Calculated properties

formula  space group  method  result  experimental value
CaRhAs2  Pnma  r²SCAN  density 6.00 g/cm³; energy above competing phases 52 meV/atom; cohesive energy 4.20 eV/atom; states at Fermi level 0.45 per eV per atom  -
CaCr3P4O14  P21/c, monoclinic  r2SCAN+U  density 3.49 g/cm³; energy above competing phases 59 meV/atom  -
Ga2Te3  Cc  r²SCAN  density 5.41 g/cm³; energy above competing phases -3 meV/atom; cohesive energy 2.90 eV/atom  Ga2Te3 (F-43m): cohesive energy = 3.04 eV per atom (heats of formation); Ga2Te3 (zinc blende, F-43m): density = 5.57 g/cm³
NbGeSb  P4/nmm  r²SCAN  density 8.30 g/cm³; energy above competing phases -47 meV/atom; cohesive energy 4.64 eV/atom; states at Fermi level 0.23 per eV per atom  -
ordered Ga0.5Al0.5N  Pna21, orthorhombic  r2SCAN+rVV10  density 4.78 g/cm³; energy above competing phases 2 meV/atom; cohesive energy 5.29 eV/atom  -
Hf3O3N2  Cmcm, orthorhombic  r²SCAN  density 9.10 g/cm³; energy above competing phases 25 meV/atom; cohesive energy 7.61 eV/atom  -
Pt6NbZr  P4/mmm, tetragonal  r²SCAN  density 17.60 g/cm³; energy above competing phases 101 meV/atom; cohesive energy 6.57 eV/atom; states at Fermi level 0.63 per eV per atom  -
Mo2Mg4O9  C2/c, monoclinic  r2SCAN+U  density 4.51 g/cm³; energy above competing phases 41 meV/atom  -